Computed values

formula; space group; functional; remark; electron band mass [m0]
MgCd3S3Se; Cm, #8; MS1; -; 0.18
SnPbGeBr6; P312, #149; vdW-DF3-opt1; -; 0.36
Sr3PbO4; Pm-3m, #221; DFT-PBEsol; -; 0.31
SnSbO2Cl; Cmcm, #63; DFT-r2SCAN; -; 0.32
Sc2Zr2O7; C2/m, #12; HSE12; -; 0.65
LiZnPO4; I-4; DFT (LDA); -; 0.55
NaAcPb2Se2S2; Imm2, #44; TASK; -; 0.31
Al4P2AsSb; P3m1, #156; BEEF-vdW; doubtful; 0.23
Ga2PAs; Pmc21, #26; DFT-PBEsol; -; 0.15
Rb2KTaNb2O9; P3m1, #156; DFT-HSE06; -; 0.85
Cs2MgSn; Cmcm, #63; vdW-DF; doubtful: the gap is so narrow that the bands may be inverted; 0.13
MoWOsTe4; P-1, #2; mBEEF; -; 0.75